Computed values

According to r2SCAN+rVV10, Ba5Sr5Bi6 [Amm2] has an average Ba Bader charge of 1.10 e, an average Sr Bader charge of 1.33 e and an average Bi Bader charge of -1.93 e.
According to DFT-r2SCAN, Na$_3$PdRh$_3$S$_8$ [R$\bar{3}$m] has an average Na Bader charge of 0.86 e, an average Pd Bader charge of 0.57 e, an average Rh Bader charge of 0.64 e and an average S Bader charge of -0.63 e.
At the r2SCAN+rVV10 level, Li$_2$TlI$_2$Br [P$\bar{4}$m2] shows an average Li Bader charge of 0.89 e, an average Tl Bader charge of 0.63 e, an average I Bader charge of -0.75 e and an average Br Bader charge of -0.91 e.
According to DFT-r2SCAN, TiNiPd [C2/m] has an average Ti Bader charge of 1.46 e, an average Ni Bader charge of -0.63 e and an average Pd Bader charge of -0.83 e.
At the r2SCAN+rVV10 level, barium hexaselenodiphosphate(IV) [P2$_1$/c] shows an average Ba Bader charge of 1.49 e, an average P Bader charge of 0.42 e and an average Se Bader charge of -0.64 e.
At the DFT-r2SCAN level, LaZrIn6 [P4/mmm] shows an average La Bader charge of 1.21 e, an average Zr Bader charge of 1.13 e and an average In Bader charge of -0.39 e.
At the r2SCAN+rVV10 level, Rb$_4$GeSiSe$_6$ [Cm] shows an average Rb Bader charge of 0.82 e, an average Ge Bader charge of 1.04 e, an average Si Bader charge of 2.22 e and an average Se Bader charge of -1.09 e.
At the DFT-r2SCAN level, TiIr$_3$Ga$_2$ [P4/mmm] shows an average Ti Bader charge of 1.58 e, an average Ir Bader charge of -1.10 e and an average Ga Bader charge of 0.85 e.
At the r2SCAN+rVV10 level, KH2ICl8 [P-1] shows an average K Bader charge of 0.89 e, an average H Bader charge of 0.37 e, an average I Bader charge of 1.79 e and an average Cl Bader charge of -0.43 e.
At the DFT-r2SCAN level, SrY$_2$S$_3$ [Immm] shows an average Sr Bader charge of 1.39 e, an average Y Bader charge of 1.78 e and an average S Bader charge of -1.65 e.
At the DFT-r2SCAN level, Ca$_4$PdCu$_3$ [Pmm2] shows an average Ca Bader charge of 1.32 e, an average Pd Bader charge of -1.63 e and an average Cu Bader charge of -1.21 e.
At the DFT-r2SCAN level, CaSn3 [Pm-3m] shows an average Ca Bader charge of 1.33 e and an average Sn Bader charge of -0.44 e.
According to DFT-r2SCAN, Pt$_5$CdP [P4/mmm] has an average Pt Bader charge of -0.23 e, an average Cd Bader charge of 0.78 e and an average P Bader charge of 0.35 e.
At the DFT-r2SCAN level, Mn$_2$CoNi [P4/mmm] shows an average Mn Bader charge of 0.52 e, an average Co Bader charge of -0.49 e and an average Ni Bader charge of -0.56 e.
At the DFT-r2SCAN level, PtAg$_5$Zn$_6$ [Immm] shows an average Pt Bader charge of -1.03 e, an average Ag Bader charge of -0.25 e and an average Zn Bader charge of 0.38 e.
According to DFT-r2SCAN, RbNa2PdO2 [Pnnm] has an average Rb Bader charge of 0.77 e, an average Na Bader charge of 0.85 e, an average Pd Bader charge of 0.02 e and an average O Bader charge of -1.25 e.
According to DFT-r2SCAN, TbRhSn [P$\bar{6}$2m] has an average Tb Bader charge of 1.54 e, an average Rh Bader charge of -1.34 e and an average Sn Bader charge of -0.20 e.
At the r2SCAN+rVV10 level, C$_{11}$H$_{11}$CdN$_3$O$_8$ [P$\bar{1}$] shows an average Cd Bader charge of 1.38 e, an average C Bader charge of 0.50 e, an average O Bader charge of -1.06 e, an average N Bader charge of -0.76 e and an average H Bader charge of 0.35 e.
According to DFT-r2SCAN, Y$_2$RhIrSi$_2$ [Pmc2$_1$] has an average Y Bader charge of 1.69 e, an average Rh Bader charge of -1.26 e, an average Ir Bader charge of -1.82 e and an average Si Bader charge of -0.15 e.
According to DFT-r2SCAN, CoNi2Pd [P4/mmm] has an average Co Bader charge of 0.18 e, an average Ni Bader charge of 0.03 e and an average Pd Bader charge of -0.24 e.
According to r2SCAN+rVV10, SbCl$_2$F$_5$ [P$\bar{1}$] has an average Sb Bader charge of 3.38 e, an average Cl Bader charge of 0.01 e and an average F Bader charge of -0.68 e.
According to DFT-r2SCAN, BaYPd$_2$ [P4/mmm] has an average Ba Bader charge of 1.09 e, an average Y Bader charge of 1.69 e and an average Pd Bader charge of -1.39 e.
At the DFT-r2SCAN level, Ca$_5$Ge$_2$As$_6$ [Pbam] shows an average Ca Bader charge of 1.43 e, an average Ge Bader charge of 0.34 e and an average As Bader charge of -1.31 e.
At the DFT-r2SCAN level, ZrH2S [R3m] shows an average Zr Bader charge of 2.09 e, an average H Bader charge of -0.52 e and an average S Bader charge of -1.06 e.